Computed values

According to RPA, on RPBE's structures, the NbSiAs(001) surface [P4/nmm] (sites: 1) has a H adsorption energy (RPA) of 0.08 eV, an OH adsorption energy (RPA) of 0.50 eV and an E_ads(H) − E_ads(OH) (RPA) of -0.42 eV.

According to RPA, on RPBE's structures, the B2 CuZn(110) surface (sites: 1) (remark: relaxed again to a volume 9% larger than its try's) has a H adsorption energy (RPA) of -0.08 eV, a CO adsorption energy (RPA) of -0.25 eV and an E_ads(H) − E_ads(CO) (RPA) of 0.17 eV.

At the RPA, on RPBE's structures level, the NiIrSi2(101) surface [Pmn2_1] (sites: 1) shows a H adsorption energy (RPA) of -0.75 eV.

At the RPA, on RPBE's structures level, the KTi2CO2(0001) surface [P6_3/mmc] (sites: 1) shows a H adsorption energy (RPA) of -0.53 eV.

According to the study of adsorption in the RPA (on RPBE's orbitals and r2SCAN's structures), the (100) surface of Mg2PN3 [Cmc21] (sites: 1) has a H adsorption energy (RPA) of 0.78 eV.

According to RPA, on RPBE's structures, the MgHfPd2Cd(100) surface [C2/m] (sites: 2) has a H adsorption energy (RPA) of -0.21 eV.

At the RPA, on RPBE's structures level, the LaPd2Ga3(11-21) surface [P6/mmm] (sites: 1) shows a H adsorption energy (RPA) of -0.26 eV.

At the the study of adsorption in the RPA (on RPBE's orbitals and r2SCAN's structures) level, the (100) surface of ScAsTe [P213] (sites: 1) shows a H adsorption energy (RPA) of 0.60 eV, a CO adsorption energy (RPA) of -0.52 eV and an E_ads(H) − E_ads(CO) (RPA) of 1.12 eV.